DFT results

r2SCAN+U shifted to the HSE06 gap predicts that monoclinic Bi₃Mn₂O₇ (P2₁) has a theoretical onset above band gap of 0.31 eV, an onset of direct absorption at 10 per μm of 2.88 eV, a direct absorption at 589 nm of 0.00 per μm and an efficiency of an ideal solar cell 0.5 μm thick by direct absorption of 7.2 %. r2SCAN+U shifted to the HSE06 gap gives AgMo3O6(PO4)2 (P21/m) a theoretical onset above band gap of 0.28 eV, an onset of direct absorption at 10 per μm of 2.39 eV, a direct absorption at 589 nm of 0.00 per μm and an efficiency of an ideal solar cell 0.5 μm thick by direct absorption of 11.0 %. r2SCAN+U shifted to the HSE06 gap predicts that triclinic Li₂WSi₂O₇ (P1̄) has a theoretical onset above band gap of 1.63 eV, an onset of direct absorption at 10 per μm of 4.69 eV, a direct absorption at 589 nm of 0.26 per μm and an efficiency of an ideal solar cell 0.5 μm thick by direct absorption of 3.9 %. r2SCAN shifted to the HSE06 gap predicts that PbMgO3 (R3c) has a theoretical onset above band gap of 0.14 eV, an onset of direct absorption at 10 per μm of 2.86 eV, a direct absorption at 589 nm of 0.26 per μm and an efficiency of an ideal solar cell 0.5 μm thick by direct absorption of 17.1 %. r2SCAN+rVV10 shifted to the HSE06 gap gives monoclinic NpH₂Br₈ (C2/m) a theoretical onset above band gap of 0.15 eV, an onset of direct absorption at 10 per μm of 1.96 eV, a direct absorption at 589 nm of 33 per μm and an efficiency of an ideal solar cell 0.5 μm thick by direct absorption of 24.3 %. r2SCAN+U shifted to the HSE06 gap predicts that 2H-BaCoO₃ has a theoretical onset above band gap of 0.32 eV, an onset of direct absorption at 10 per μm of 3.14 eV, a direct absorption at 589 nm of 0.00 per μm and an efficiency of an ideal solar cell 0.5 μm thick by direct absorption of 5.0 %. r2SCAN+rVV10 shifted to the HSE06 gap gives orthorhombic NpTeCl (Pmmn) a theoretical onset above band gap of 0.11 eV, an onset of direct absorption at 10 per μm of 2.60 eV, a direct absorption at 589 nm of 0.00 per μm and an efficiency of an ideal solar cell 0.5 μm thick by direct absorption of 17.6 %. r2SCAN shifted to the HSE06 gap+SOC predicts that monoclinic BaBiBS₄ (C2/m) has a theoretical onset above band gap of 0.22 eV, an onset of direct absorption at 10 per μm of 2.88 eV, a direct absorption at 589 nm of 0.00 per μm and an efficiency of an ideal solar cell 0.5 μm thick by direct absorption of 8.2 %. r2SCAN+rVV10 shifted to the HSE06 gap gives tetragonal K₂TlTaTe₄ (I4̄) a theoretical onset above band gap of 0.25 eV, an onset of direct absorption at 10 per μm of 2.15 eV, a direct absorption at 589 nm of 7.1 per μm and an efficiency of an ideal solar cell 0.5 μm thick by direct absorption of 20.9 %. r2SCAN+rVV10 shifted to the HSE06 gap gives trigonal CsRb₃K₂Sb₂ (P3m1) a theoretical onset above band gap of 0.28 eV, an onset of direct absorption at 10 per μm of 1.87 eV, a direct absorption at 589 nm of 31 per μm and an efficiency of an ideal solar cell 0.5 μm thick by direct absorption of 21.5 %. r2SCAN+rVV10 shifted to the HSE06 gap gives monoclinic Rb₃Ca₂NpS₆ (C2/m) a theoretical onset above band gap of 0.16 eV, an onset of direct absorption at 10 per μm of 2.78 eV, a direct absorption at 589 nm of 1.8 per μm and an efficiency of an ideal solar cell 0.5 μm thick by direct absorption of 16.6 %. r2SCAN+rVV10 shifted to the HSE06 gap gives monoclinic NiP₂Se₆ (C2) a theoretical onset above band gap of 0.24 eV, an onset of direct absorption at 10 per μm of 1.16 eV, a direct absorption at 589 nm of 40 per μm and an efficiency of an ideal solar cell 0.5 μm thick by direct absorption of 19.5 %. r2SCAN+rVV10 shifted to the HSE06 gap gives RbGaGeSe3 (Cmcm) a theoretical onset above band gap of 0.39 eV, an onset of direct absorption at 10 per μm of 1.48 eV, a direct absorption at 589 nm of 11 per μm and an efficiency of an ideal solar cell 0.5 μm thick by direct absorption of 21.3 %. r2SCAN shifted to the HSE06 gap gives orthorhombic Sr₅VN₅ (Pbcm) a theoretical onset above band gap of 0.40 eV, an onset of direct absorption at 10 per μm of 3.11 eV, a direct absorption at 589 nm of 0.00 per μm and an efficiency of an ideal solar cell 0.5 μm thick by direct absorption of 9.3 %. r2SCAN shifted to the HSE06 gap gives monoclinic BiAuOS (P2₁) a theoretical onset above band gap of 0.18 eV, an onset of direct absorption at 10 per μm of 2.77 eV, a direct absorption at 589 nm of 0.69 per μm and an efficiency of an ideal solar cell 0.5 μm thick by direct absorption of 18.1 %. r2SCAN+rVV10 shifted to the HSE06 gap gives orthorhombic HgCd₃Se₄ (Pmn2₁) a theoretical onset above band gap of 0.04 eV, an onset of direct absorption at 10 per μm of 2.63 eV, a direct absorption at 589 nm of 7.3 per μm and an efficiency of an ideal solar cell 0.5 μm thick by direct absorption of 31.7 %. r2SCAN+rVV10 shifted to the HSE06 gap predicts that rhombohedral RaSrPo₂ (R3̄m) has a theoretical onset above band gap of 0.09 eV, an onset of direct absorption at 10 per μm of 2.64 eV, a direct absorption at 589 nm of 0.00 per μm and an efficiency of an ideal solar cell 0.5 μm thick by direct absorption of 15.8 %. r2SCAN shifted to the HSE06 gap predicts that Na3Y3MnS8 (R-3m) has a theoretical onset above band gap of 0.33 eV, an onset of direct absorption at 10 per μm of 1.90 eV, a direct absorption at 589 nm of 11 per μm and an efficiency of an ideal solar cell 0.5 μm thick by direct absorption of 24.0 %. r2SCAN+rVV10 shifted to the HSE06 gap gives Rb2NaGaBi2 (Ibam) a theoretical onset above band gap of 0.19 eV, an onset of direct absorption at 10 per μm of 1.35 eV, a direct absorption at 589 nm of 36 per μm and an efficiency of an ideal solar cell 0.5 μm thick by direct absorption of 21.1 %. r2SCAN+rVV10 shifted to the HSE06 gap gives hexagonal KLuPo₂ (P6₃/mmc) a theoretical onset above band gap of 0.55 eV, an onset of direct absorption at 10 per μm of 2.61 eV, a direct absorption at 589 nm of 0.00 per μm and an efficiency of an ideal solar cell 0.5 μm thick by direct absorption of 12.2 %. r2SCAN+rVV10 shifted to the HSE06 gap predicts that triclinic C₈H₁₀O₄ (P1̄) has a theoretical onset above band gap of 0.01 eV, an onset of direct absorption at 10 per μm of 3.46 eV, a direct absorption at 589 nm of 0.00 per μm and an efficiency of an ideal solar cell 0.5 μm thick by direct absorption of 1.6 %. r2SCAN+rVV10 shifted to the HSE06 gap predicts that monoclinic NdSmBr₅ (P2₁/m) (remark: 4f levels left out) has a theoretical onset above band gap of 0.17 eV, an onset of direct absorption at 10 per μm of 1.83 eV, a direct absorption at 589 nm of 12 per μm and an efficiency of an ideal solar cell 0.5 μm thick by direct absorption of 23.5 %. r2SCAN+rVV10 shifted to the HSE06 gap gives trigonal MgZnTe₂ (P3m1) a theoretical onset above band gap of 0.06 eV, an onset of direct absorption at 10 per μm of 3.47 eV, a direct absorption at 589 nm of 0.00 per μm and an efficiency of an ideal solar cell 0.5 μm thick by direct absorption of 14.7 %. r2SCAN+rVV10 shifted to the HSE06 gap predicts that orthorhombic CsYCoSe₃ (Cmcm) has a theoretical onset above band gap of 0.13 eV, an onset of direct absorption at 10 per μm of 2.59 eV, a direct absorption at 589 nm of 0.00 per μm and an efficiency of an ideal solar cell 0.5 μm thick by direct absorption of 14.3 %.